1. ordered InAs₀.₇₅Sb₀.₂₅ (Pmm2, no. 25): HSE06 hybrid DFT calculated E_gap (HOMO-LUMO) 0.072 eV
2. Ti6CoCu5 (C2/m), (001) surface, 18.9 Å film: DFT (PBEsol) work function φ 4.0 eV
3. Sr₂CaInN (P4/mmm, no. 123), Sr-site Pb (PbSr), on 1 of 16 sublattice sites: MACE-MPA-0 (machine-learned potential) ΔE_sub 0.5 eV
4. Be₂₅As₂Te₂₇ (R3m, no. 160), far configuration: DFT (PBEsol) (remark: doubtful: the cell, or its vacuum, may be too small for this result) defect–defect interaction energy (negative if attractive) -0.189 eV
5. VMo2CrN4 (P3m1), (11-20) surface, 5.5 Å film: DFT (PBEsol) work function φ 4.1 eV
6. Ti2TaMo3 (P3m1), (11-20) surface, 9.1 Å film: r2SCAN+SOC work function φ 4.6 eV
7. LaRhGa₅ (P4/mmm, no. 123), Ga-site In (InGa) (12-fold site), on 1 of 20 sublattice sites: DFT (PBEsol) ΔE_sub 0.1 eV
8. TaPd₂Au₆ (C2/m, no. 12), (100)-oriented surface, 11.7-Å-thick slab: MS-B86bl (remark: doubtful: it includes the strain energy of another functional's geometry) surface formation energy 1.0 J/m²
9. TiIr₄Zn₂Ga (P4/mmm, no. 123), Ti-site Mo (MoTi), on 1 of 4 sublattice sites: vdW-DF2 ΔE_sub 2.4 eV
10. HfNbCoSi₂ (C2/m, no. 12): r2SCAN meta-GGA cell parameter a 9.624 Å, b lattice parameter 3.817 Å, unit-cell edge length c 9.189 Å, crystal density 8.728 g/cc, mean nearest-neighbor separation 2.404 Å, angle β between the conventional lattice vectors a and c 119.4 °
11. SrV₂O₅ (P2₁/m, no. 11), Sr-site Y (Y_Sr), on 1 of 4 sublattice sites: DFT (PBEsol) (remark: doubtful) cell spin magnetic moment 0.002 μ_B, maximum spin magnetic moment on a single atom 0.870 μ_B
12. ordered In₀.₈₇₅Ga₀.₁₂₅Se₀.₅S₀.₅ (P3m1, no. 156), S-site I (IS) (site 2 of 4), on 1 of 12 sublattice sites: rVV10 calculated E_gap (HOMO-LUMO) 0.000 eV